Task: estimate the r²SCAN result for VHfTa2Si2 (Amm2) (at 6 GPa).
Answer: mean density of states in a window of roughly ±0.2 eV centred on EF 0.647 states/eV per atom